Calculated properties

compound  symmetry  functional  real part of the dielectric function at 633 nm  imaginary part of the dielectric constant at a wavelength of 633 nm
tetragonal Ru2NpSi2  #139  r2SCAN meta-GGA  5.9  18